Simulation summary

At the LAK on r2SCAN geometries level, an O atom (bonded to 2 In and 1 Ga; 3.06 Å from the defect) at an O vacancy (charge +2; the missing O was bonded to 1 In and 2 Ga; nearest metals Ga at 1.8 Å, In at 2.3 Å, Ga at 2.7 Å, Ga at 2.8 Å and In at 3.2 Å) in amorphous oxide of In and Ga in the atomic ratio 1:1 (remark: such values missed their lab check; a learned potential made the glass; includes a lasting rearrangement of the glass) shows a quadrupole coupling C_Q of ¹⁷O of 4.10 MHz.

According to DFT-r2SCAN, an O atom (bonded to 2 In and 1 Zn; 2.81 Å from the defect) at an O vacancy holding one H (charge -1; as H on metal; the missing O was bonded to 1 In, 1 Ga and 1 Zn; nearest metals Zn at 2.0 Å, In at 2.1 Å, Ga at 2.2 Å, Ga at 2.6 Å and Ga at 2.9 Å) in non-crystalline InGaZnO4 (remark: such values missed their lab check; a learned potential made the glass; it may ionize in a larger cell; metals trap two of the electrons, and in HSE06 such forms are almost never as stable as charge +1) has a quadrupole coupling C_Q of ¹⁷O of 5.41 MHz and a field-gradient asymmetry η of 0.60.

According to HSE06 on r2SCAN geometries, an O atom (bonded to 1 Ga and 3 Zn at 1.83 to 2.04 Å) in a-InGaZnO (In:Ga:Zn = 1:3:6) (quenched, defect-free, sample ID 3) (remark: such values missed their lab check; a learned potential made the glass) has a quadrupole coupling C_Q of ¹⁷O of 2.79 MHz.

According to DFT-r2SCAN, an O atom (bonded to 4 In at 2.15 to 2.21 Å) in a-InGaZnO (In:Ga:Zn = 10:1:1) (quenched, defect-free, sample ID 4) (remark: such values missed their lab check; a learned potential made the glass; the sign means little, as η is near 1) has a quadrupole coupling C_Q of ¹⁷O of -1.05 MHz and a field-gradient asymmetry η of 0.92.

At the DFT-r2SCAN level, an O atom (bonded to 1 In and 2 Ga; 3.26 Å from the defect) at interstitial H (charge +1; as a hydroxyl; nearest metals Ga at 2.5 Å, In at 2.7 Å, Ga at 2.8 Å, Zn at 2.8 Å and In at 2.9 Å) in a-InGaZnO (In:Ga:Zn = 2:2:1) (remark: such values missed their lab check; a learned potential made the glass) shows a quadrupole coupling C_Q of ¹⁷O of 4.34 MHz and a field-gradient asymmetry η of 0.46.

At the r2SCAN with semicore states level, an O atom (bonded to 2 In and 1 Ga at 1.79 to 2.13 Å) in a-InGaZnO (In:Ga:Zn = 2:1:1) (quenched, defect-free, sample ID 5) (remark: such values missed their lab check; a learned potential made the glass) shows a quadrupole coupling C_Q of ¹⁷O of 4.75 MHz.

According to DFT-r2SCAN, an O atom (bonded to 2 In and 1 Zn; to 3 In and 1 Zn without the defect; 3.12 Å from the defect) at an O vacancy holding one H (charge +1; as H on metal; the missing O was bonded to 1 In and 2 Zn; nearest metals In at 1.8 Å, Zn at 2.1 Å, Zn at 2.7 Å, In at 3.6 Å and In at 3.6 Å) in amorphous oxide of In and Zn in the atomic ratio 5:1 (remark: such values missed their lab check; a learned potential made the glass) has a quadrupole coupling C_Q of ¹⁷O of 4.51 MHz and a field-gradient asymmetry η of 0.58.

At the DFT-r2SCAN level, an O atom (of a hydroxyl; neighbours Zn at 2.02 Å (which has 4 O), Zn at 2.05 Å (5 O); H at 0.971 Å; 0.97 Å from the defect) at an O vacancy holding two H (charge +2; as one H on metal and a hydroxyl; the missing O was bonded to 1 Ga and 3 Zn; nearest metals Ga at 1.9 Å, Zn at 1.9 Å, Zn at 2.1 Å, Zn at 2.8 Å and Zn at 3.3 Å) in amorphous Ga-Zn oxide (Ga:Zn = 1:2) (remark: such values missed their lab check; a learned potential made the glass) shows a quadrupole coupling C_Q of ¹⁷O of -6.32 MHz and a field-gradient asymmetry η of 0.22.

At the DFT-r2SCAN level, an O atom (bonded to 1 In and 2 Ga; 3.69 Å from the defect) at an O vacancy holding one H (charge -1; as H on metal; the missing O was bonded to 2 In and 1 Ga; nearest metals Ga at 1.5 Å, In at 2.0 Å, In at 2.4 Å, Ga at 3.0 Å and Ga at 3.4 Å) in amorphous oxide of In and Ga in the atomic ratio 1:2 (remark: such values missed their lab check; a learned potential made the glass; metals trap two of the electrons, and in HSE06 such forms are almost never as stable as charge +1) shows a quadrupole coupling C_Q of ¹⁷O of 4.67 MHz and a field-gradient asymmetry η of 0.51.

At the LAK on r2SCAN geometries level, an O atom (bonded to 3 Ga; 2.63 Å from the defect) at interstitial H (charge -1; as a hydroxyl; nearest metals Zn at 2.4 Å, In at 2.7 Å, Ga at 2.7 Å, Zn at 2.7 Å and In at 2.8 Å) in a-InGaZnO (In:Ga:Zn = 1:3:2) (remark: such values missed their lab check; a learned potential made the glass; metals trap two of the electrons, and in HSE06 such forms are almost never as stable as charge +1; includes a lasting rearrangement of the glass) shows a quadrupole coupling C_Q of ¹⁷O of 5.18 MHz.

At the LAK on r2SCAN geometries level, an O atom (bonded to 3 In and 1 Ga; 3.44 Å from the defect) at interstitial H (charge +1; as a hydroxyl; nearest metals In at 2.6 Å, In at 2.6 Å, In at 2.7 Å, Ga at 2.8 Å and In at 3.0 Å) in a-InGaZnO (In:Ga:Zn = 4:2:3) (remark: such values missed their lab check; a learned potential made the glass) shows a quadrupole coupling C_Q of ¹⁷O of 2.24 MHz.

At the DFT-r2SCAN level, an O atom (bonded to 2 In and 1 Zn; 3.45 Å from the defect) at an O vacancy (charge 0; the missing O was bonded to 2 In and 2 Zn; nearest metals Zn at 1.8 Å, In at 1.9 Å, Zn at 2.2 Å, In at 2.5 Å and In at 2.9 Å) in a-InGaZnO (In:Ga:Zn = 2:1:2) (remark: such values missed their lab check; a learned potential made the glass; it may ionize in a larger cell) shows a quadrupole coupling C_Q of ¹⁷O of 3.89 MHz and a field-gradient asymmetry η of 0.75.

At the HSE06 on r2SCAN geometries level, an O atom (bonded to 4 In at 2.12 to 2.22 Å) in amorphous oxide of In and Ga in the atomic ratio 3:1 (quenched, defect-free, sample ID 3) (remark: such values missed their lab check; a learned potential made the glass; the sign means little, as η is near 1) shows a quadrupole coupling C_Q of ¹⁷O of 2.56 MHz.

At the LAK on r2SCAN geometries level, an O atom (bonded to 3 In and 1 Ga; 2.40 Å from the defect) at interstitial H (charge -1; as H on metal; nearest metals Ga at 1.8 Å, In at 2.0 Å, Zn at 2.4 Å, In at 2.5 Å and Ga at 2.8 Å) in a-InGaZnO (In:Ga:Zn = 3:2:1) (remark: such values missed their lab check; a learned potential made the glass; usually not the lowest form at this charge; includes a lasting rearrangement of the glass) shows a quadrupole coupling C_Q of ¹⁷O of 2.03 MHz.

At the DFT-r2SCAN level, an O atom (bonded to 2 In and 2 Zn; 2.65 Å from the defect) at interstitial H (charge +1; as a hydroxyl; nearest metals Zn at 2.3 Å, In at 2.6 Å, In at 2.7 Å, In at 2.8 Å and In at 2.9 Å) in a-InGaZnO (In:Ga:Zn = 5:1:3) (remark: such values missed their lab check; a learned potential made the glass; the sign means little, as η is near 1) shows a quadrupole coupling C_Q of ¹⁷O of 2.66 MHz and a field-gradient asymmetry η of 0.92.

According to r2SCAN with semicore states, an O atom (bonded to 3 Ga at 1.85 to 1.94 Å) in amorphous In-Ga oxide (In:Ga = 1:5) (defect-free, quenched sample 2) (remark: such values missed their lab check; a learned potential made the glass) has a quadrupole coupling C_Q of ¹⁷O of 6.72 MHz.

At the LAK on r2SCAN geometries level, an O atom (bonded to 2 In and 2 Zn; 3.13 Å from the defect) at an O vacancy (charge 0; the missing O was bonded to 2 In and 2 Zn; nearest metals Zn at 1.6 Å, In at 2.0 Å, Zn at 2.1 Å, In at 2.3 Å and Zn at 3.4 Å) in amorphous In-Zn oxide (In:Zn = 1:1) (remark: such values missed their lab check; a learned potential made the glass; it may ionize in a larger cell; the sign means little, as η is near 1) shows a quadrupole coupling C_Q of ¹⁷O of 1.64 MHz.

At the r2SCAN with semicore states level, an O atom (bonded to 3 Ga at 1.82 to 1.97 Å) in non-crystalline Ga2O3 (quenched, defect-free, sample ID 2) (remark: such values missed their lab check; a learned potential made the glass) shows a quadrupole coupling C_Q of ¹⁷O of 6.28 MHz.

At the LAK on r2SCAN geometries level, an O atom (bonded to 3 Ga; 2.86 Å from the defect) (the higher in coupling of 2 such) at interstitial H (charge +1; as a hydroxyl; nearest metals Ga at 2.4 Å, Ga at 2.6 Å, Ga at 2.6 Å, Ga at 2.8 Å and Ga at 3.4 Å) in amorphous oxide of Ga and Zn in the atomic ratio 5:1 (remark: such values missed their lab check; a learned potential made the glass; includes a lasting rearrangement of the glass) shows a quadrupole coupling C_Q of ¹⁷O of 5.96 MHz.

According to HSE06 on r2SCAN geometries, an O atom (bonded to 2 In and 1 Ga at 1.87 to 2.21 Å) in a-InGaZnO (In:Ga:Zn = 2:3:1) (quenched, defect-free, sample ID 2) (remark: such values missed their lab check; a learned potential made the glass) has a quadrupole coupling C_Q of ¹⁷O of 4.16 MHz.

According to DFT-r2SCAN, an O atom (bonded to 3 In; 2.42 Å from the defect) at interstitial H (charge +1; as a hydroxyl; nearest metals In at 2.5 Å, In at 2.6 Å, In at 2.7 Å, In at 2.8 Å and In at 3.0 Å) in non-crystalline In2O3 (remark: such values missed their lab check; a learned potential made the glass) has a quadrupole coupling C_Q of ¹⁷O of 5.15 MHz and a field-gradient asymmetry η of 0.35.

According to LAK on r2SCAN geometries, an O atom (bonded to 1 In and 3 Zn at 1.98 to 2.27 Å) in amorphous oxide of In and Zn in the atomic ratio 1:3 (quenched, defect-free, sample ID 4) (remark: such values missed their lab check; a learned potential made the glass) has a quadrupole coupling C_Q of ¹⁷O of 1.92 MHz.

At the DFT-r2SCAN level, an O atom (bonded to 2 Ga and 1 Zn; 3.56 Å from the defect) at interstitial H (charge -1; as a hydroxyl; nearest metals Ga at 2.5 Å, Zn at 2.6 Å, Zn at 2.6 Å, In at 2.6 Å and Zn at 2.7 Å) in a-InGaZnO (In:Ga:Zn = 1:1:4) (remark: such values missed their lab check; a learned potential made the glass; it may ionize in a larger cell; metals trap two of the electrons, and in HSE06 such forms are almost never as stable as charge +1) shows a quadrupole coupling C_Q of ¹⁷O of 5.47 MHz and a field-gradient asymmetry η of 0.42.

At the HSE06 on r2SCAN geometries level, an O atom (bonded to 3 Ga and 1 Zn; 3.21 Å from the defect) at an O vacancy (charge 0; the missing O was bonded to 2 Ga and 2 Zn; nearest metals Ga at 1.4 Å, Ga at 1.6 Å, Zn at 2.1 Å, Zn at 2.6 Å and Ga at 3.4 Å) in amorphous oxide of Ga and Zn in the atomic ratio 2:1 (remark: such values missed their lab check; a learned potential made the glass) shows a quadrupole coupling C_Q of ¹⁷O of -3.51 MHz.